| Formula | Case | Functional | Remark | Thermochemical onset at 0 K [eV] |
|---|---|---|---|---|
| the gas-phase dissociative electron attachment e⁻ + HfCl3(OSiH3) → HfCl3⁻ + SiH3O | - | PBE0-D3(BJ)//ωB97X-D3(BJ) | not checked against measurements | 4.73 |
| gas-phase dissociative ionization e⁻ + ZrEt → Zr + C2H5⁺ + 2 e⁻ | - | B2GP-PLYP-D3(BJ)//ωB97X-D3(BJ) | not checked against measurements; a ground state's spin is unsure; an atom's spin-orbit lowering may be too small | 10.39 |
| the gas-phase dissociative ionization e⁻ + SiMe3(SMe) → SiMe3⁺ + SMe + 2 e⁻ | - | CCSD(T)//ωB97X-D3(BJ) | not checked against measurements | 10.13 |
| the gas-phase dissociative ionization e⁻ + CuCp(C2H4) → Cu(C2H4)⁺ + Cp + 2 e⁻ | - | PBE0-D3(BJ)//ωB97X-D3(BJ) | not checked against measurements | 9.67 |
| free-electron attachment to vapor-phase CF<sub>2</sub>ClCF<sub>2</sub>Cl releasing one chlorine atom and leaving CF<sub>2</sub>ClCF<sub>2</sub>⁻ as a loosely bound adduct of its fragments | parent molecule: 1,2-dichlorotetrafluoroethane | r2SCAN-D4//ωB97X-D3(BJ) | not checked against measurements | 1.23 |
| gas-phase dissociative electron attachment e⁻ + HfCl4(NCMe) → HfCl3(NCMe)⁻ + Cl | NCMe: acetonitrile | ωB97M-V//ωB97X-D3(BJ) | not checked against measurements | 3.09 |
| gas-phase dissociative electron attachment e⁻ + CoCp(C2H4)2 → CoCp(C2H4)⁻ + C2H4 | - | PBE0-D3(BJ)//ωB97X-D3(BJ) | not checked against measurements; the double hybrid and the other functionals disagree | 0.02 |
| the gas-phase dissociative ionization e⁻ + TiCl4(NH3) → TiCl3(NH3) + Cl⁺ + 2 e⁻ | - | ωB97M-V//ωB97X-D3(BJ) | not checked against measurements | 15.97 |
| gas-phase ion-pair formation e⁻ + Zr(NMe2)2(OH)2 → Zr(NMe2)2(OH)⁺ + OH⁻ + e⁻ | - | PBE0-D3(BJ)//ωB97X-D3(BJ) | not checked against measurements | 9.14 |
| gas-phase dissociative ionization e⁻ + LiMe → Li⁺ + CH3 + 2 e⁻ | - | r2SCAN-D4//ωB97X-D3(BJ) | not checked against measurements | 7.16 |
| the gas-phase dissociative ionization e⁻ + C6F6 → C6F5 + F⁺ + 2 e⁻ | parent molecule: hexafluorobenzene | B2GP-PLYP-D3(BJ)//ωB97X-D3(BJ) | this method's mean absolute error is over its lab check's limit | 22.58 |
| the gas-phase dissociative ionization e⁻ + SiCl2(NMe3) → SiCl2 + NMe3⁺ + 2 e⁻ | - | r2SCAN-D4//ωB97X-D3(BJ) | not checked against measurements | 8.65 |
| gas-phase ion-pair formation e⁻ + SnCl3(OtBu) → SnCl2(OtBu)⁺ + Cl⁻ + e⁻ | - | PBE0-D3(BJ)//ωB97X-D3(BJ) | not checked against measurements | 8.00 |
| O atom elimination from RuO<sub>4</sub> upon gas-phase electron capture to leave the RuO<sub>3</sub>⁻ anion | - | r2SCAN-D4//ωB97X-D3(BJ) | not checked against measurements | 1.58 |
| reaction TaFCl<sub>3</sub>(g) + e⁻ → TaCl<sub>3</sub>⁺(g) + F⁻(g) + e⁻ | - | B2GP-PLYP-D3(BJ)//ωB97X-D3(BJ) | not checked against measurements | 10.01 |
| gas-phase dissociative electron attachment e⁻ + InMe(SiMe3) → In(SiMe3) + CH3⁻ | - | CCSD(T)//ωB97X-D3(BJ) | not checked against measurements | 1.33 |
| the gas-phase ion-pair formation e⁻ + GeCl4(NH3) → GeCl4⁻ + NH3⁺ + e⁻ | - | ωB97M-V//ωB97X-D3(BJ) | not checked against measurements | 8.33 |
| gas-phase dissociative electron attachment e⁻ + GaMe(OMe) → GaMe + OCH3⁻ | - | ωB97M-V//ωB97X-D3(BJ) | not checked against measurements | 0.73 |
| gas-phase dissociative ionization e⁻ + SnHMe3 → SnHMe2⁺ + CH3 + 2 e⁻ | - | ωB97M-V//ωB97X-D3(BJ) | not checked against measurements | 9.62 |
| reaction CHBr<sub>2</sub>(g) + e⁻ → CHBr⁺(g) + Br⁻(g) + e⁻ | - | B2GP-PLYP-D3(BJ)//ωB97X-D3(BJ) | not checked against measurements | 8.64 |
| electron-induced fragmentation of a free Au(PH<sub>3</sub>) molecule into a singly charged gold cation, neutral PH<sub>3</sub> and 2 outgoing electrons | - | ωB97M-V//ωB97X-D3(BJ) | not checked against measurements; unsure, as CCSD(T) disagrees | 9.63 |
| gas-phase dissociative ionization e⁻ + Si(allyl)F3 → Si(allyl)F2 + F⁺ + 2 e⁻ | - | PBE0-D3(BJ)//ωB97X-D3(BJ) | not checked against measurements | 23.86 |
| gas-phase ion-pair formation e⁻ + TMDSO → (CH3)2SiHOSiH(CH2)CH3⁺ (rearranged) + H⁻ + e⁻ | parent molecule: 1,1,3,3-tetramethyldisiloxane | ωB97M-V//ωB97X-D3(BJ) | not checked against measurements | 8.99 |
| gas-phase dissociative electron attachment e⁻ + RhCp(CO) → RhCp⁻ + CO | - | ωB97M-V//ωB97X-D3(BJ) | not checked against measurements; a ground state's spin is unsure | 1.19 |
| reaction CH<sub>2</sub>I<sub>2</sub>(g) + e⁻ → CHI<sub>2</sub>(g) + H⁻(g) | - | CCSD(T)//ωB97X-D3(BJ) | not checked against measurements | 3.35 |
| gas-phase ion-pair formation e⁻ + GeMe3(NEt2) → GeMe3⁻ + NEt2⁺ (rearranged) + e⁻ | - | r2SCAN-D4//ωB97X-D3(BJ) | not checked against measurements | 7.00 |
| electron-induced loss of a singly charged bromine cation from gas-phase ZrCl<sub>3</sub>Br leaving neutral ZrCl<sub>3</sub> and 2 free electrons | - | PBE0-D3(BJ)//ωB97X-D3(BJ) | not checked against measurements | 15.96 |
| gas-phase dissociative ionization e⁻ + AlCl2(OPh) → AlCl2⁺ + OPh + 2 e⁻ | - | ωB97M-V//ωB97X-D3(BJ) | not checked against measurements | 11.87 |
| electron-impact cracking of MoO<sub>2</sub>(OH)<sub>2</sub> gas to MoO(OH)<sub>2</sub>⁺ + O + 2e⁻ | - | B2GP-PLYP-D3(BJ)//ωB97X-D3(BJ) | not checked against measurements | 14.58 |
| the gas-phase ion-pair formation e⁻ + Ru(OMe)2 → Ru(OMe)⁺ + OCH3⁻ + e⁻ | - | ωB97M-V//ωB97X-D3(BJ) | not checked against measurements | 9.15 |
| gas-phase ion-pair formation e⁻ + Si(OEt)2 → Si(OEt)⁺ + OEt⁻ + e⁻ | - | ωB97M-V//ωB97X-D3(BJ) | not checked against measurements | 9.13 |
| Cl atom elimination from SiCl<sub>2</sub>I upon gas-phase electron capture to leave the SiClI⁻ anion | - | r2SCAN-D4//ωB97X-D3(BJ) | not checked against measurements | 1.52 |